Simulation summary

At the an estimate of Eu²⁺'s light (r2SCAN+U ΔSCF and a learned potential's force constants, scaled to measurement) level, Ca2PN3 (space group No. 64) shows an estimated E_em(Eu²⁺, 5d → 4f) of 1.44 eV.
According to r²SCAN, cubic Zr2C (space group No. 227) has an atomic volume of 17 Å³/atom.
According to RPBE harmonic vibrations, Au3Ni-covered Re(0001) subjected to +0.5% strain at T = 400 °C has a M–CO stretching frequency of atop CO of 444 1/cm and a stretching frequency ν(C–O) for top-site CO of 2025 1/cm.
At the r2SCAN+rVV10 level, the (001) surface of GaOBr (space group Pmmn) shows an IE (semilocal DFT) of 7.02 eV and an electron affinity at the semilocal level of 3.91 eV.